Calculated properties

PET-MAD-S 1.6 (machine-learned potential) run on KCd₂Hg₂P₃ [R3̄m] finished: cell volume per atom = 25.0 A^3/atom